{"formula": "VMoGaC", "sg": "P-6m2", "xc": "DFT-r2SCAN", "interband imaginary permittivity ε″ at 0.5 eV": 46, "interband imaginary permittivity ε″ at 0.75 eV": 45, "interband imaginary permittivity ε″ at 1 eV": 39, "interband imaginary permittivity ε″ at 1.25 eV": 25, "interband imaginary permittivity ε″ at 1.5 eV": 17, "interband imaginary permittivity ε″ at 2 eV": 16}
{"formula": "rhombohedral Rb2SrZn3F12", "sg": "R-3m, No. 166", "xc": "DFT-r2SCAN", "magnetization [T]": 0.086, "spin polarization of the density of states at the Fermi level [%]": -100}
{"formula": "tetragonal Fe8Sn", "sg": "I4/mmm, No. 139", "xc": "DFT-r2SCAN", "interband imaginary permittivity ε″ at 0.5 eV": 89, "interband imaginary permittivity ε″ at 0.75 eV": 51, "interband imaginary permittivity ε″ at 1 eV": 31, "interband imaginary permittivity ε″ at 1.25 eV": 21, "interband imaginary permittivity ε″ at 1.5 eV": 17, "interband imaginary permittivity ε″ at 2 eV": 17}
{"formula": "cubic Sm3Au3Bi4", "sg": "I-43d, No. 220", "xc": "r²SCAN+rVV10", "compression modulus [GPa]": 80}
{"formula": "orthorhombic TaVRh", "sg": "Amm2, No. 38", "xc": "DFT-r2SCAN", "DOS at EF with SOC [per eV per atom]": 0.95, "cohesion energy calculated with SO coupling [eV/atom]": 6.18}
{"formula": "LaNiIn5", "sg": "P4/mmm", "xc": "DFT-r2SCAN", "E_f [eV/atom]": -0.4}
{"formula": "LaTiOSe2", "sg": "C2/m", "xc": "DFT-r2SCAN", "principal component of the electric field gradient at the lanthanum site [×10²¹ V/m²]": 10.7, "(Vxx − Vyy)/Vzz at the La site": 0.14, "magnitude of e²qQ/h at the La site [MHz]": 53.1, "highest ν_NQR(La) [MHz]": 11.3, "principal component of the electric field gradient at the oxygen site [×10²¹ V/m²]": 0.50, "(Vxx − Vyy)/Vzz at the O site": 0.70}
{"formula": "BaLaFeO4", "sg": "Pnma", "xc": "r²SCAN+U", "atomic volume [A^3/atom]": 15}
{"formula": "C13H11ClN2O2", "sg": "P-1", "xc": "r²SCAN+rVV10", "atomic volume [A^3/atom]": 10}
{"formula": "tetragonal Zr2TiNi", "sg": "P4mm, No. 99", "xc": "DFT-r2SCAN", "free-carrier plasma frequency [eV]": 3.40, "vF,rms [×10⁵ m/s]": 2.73, "resistivity–mean free path product (ρλ) [×10⁻¹⁶ Ω m²]": 12.4, "lowest Drude plasma frequency [eV]": 2.93, "largest principal plasma frequency [eV]": 3.62, "figure of merit ρλ along the optimal transport axis [×10⁻¹⁶ Ω m²]": 11.2}
{"formula": "tetragonal Ta3Cr", "sg": "P4/mmm, No. 123", "xc": "DFT-r2SCAN", "width of the hyperbolic frequency range [eV]": 0.00, "average interband dielectric loss factor ε″ over the 800–2500 nm band": 26}
{"formula": "triclinic KAg2SbS3", "sg": "P-1, No. 2", "xc": "DFT-r2SCAN", "n(Sb 5p) per atom summed over filled states": 2.6, "n(S 3p) per atom summed over filled states": 4.9, "centroid of the occupied S 3p PDOS (E_VBM = 0) [eV]": -2.65}
{"formula": "tetragonal ScPd6Bi", "sg": "P4/mmm, No. 123", "xc": "DFT-r2SCAN", "principal component of the electric field gradient at the scandium site [×10²¹ V/m²]": 0.45, "(Vxx − Vyy)/Vzz at the Sc site": 0.00, "magnitude of e²qQ/h at the Sc site [MHz]": 2.40, "highest ν_NQR(Sc) [MHz]": 0.514, "principal component of the electric field gradient at the bismuth site [×10²¹ V/m²]": 7.67, "(Vxx − Vyy)/Vzz at the Bi site": 0.00}
{"formula": "monoclinic NbP2NCl12", "sg": "C2/c, No. 15", "xc": "r²SCAN+rVV10", "ΔE_hull [meV atom⁻¹]": 0.0, "cohesion energy [eV/atom]": 3.29, "D_calc [g/cc]": 2.42}
{"formula": "triclinic Ag2PdAuBr6", "sg": "P1, No. 1", "xc": "r²SCAN+rVV10", "electron effective mass for density of states calculations [m_e]": 7.1, "Nc at room temperature [cm⁻³]": 4.7e+20, "energy separation to the next conduction band of the same spin [eV]": 0.38, "hole effective mass mp* [m_e]": 9.0, "hole DOS mass mdh [m_e]": 8.1, "effective density of states at the valence band edge at room temperature [cm⁻³]": 5.7e+20}
{"formula": "Ca6Si2ON", "sg": "Fm-3m", "xc": "DFT-r2SCAN", "principal component of the electric field gradient at the nitrogen site [×10²¹ V/m²]": 0.00}